| formula | symmetry | system | functional | result |
|---|---|---|---|---|
| C6H4N2O4 | P21/c, #14 | 4.5 GPa | r2SCAN+D3(BJ) | average electron effective mass 2.15 m₀ |
| Ni5Si | Cmmm, #65 | +1.6% (001) biaxial strain | PBEsol | longest Si bond length in the first coordination shell 2.470 Å; strain perpendicular to the (001) plane -2.131 % |